Task: estimate the HSE06+SOC result for free carriers (electrons) in InYS2 [R3m, No. 160].
Answer: 600 K Seebeck coefficient when doped to 1e+18 carriers per cubic centimeter -711 μV K⁻¹, 600 K Seebeck coefficient when doped to 1e+19 carriers per cubic centimeter -513 μV K⁻¹, 600 K Seebeck coefficient when doped to 1e+20 carriers per cubic centimeter -321 μV K⁻¹ and 600 K Seebeck coefficient when doped to 1e+21 carriers per cubic centimeter -154 μV K⁻¹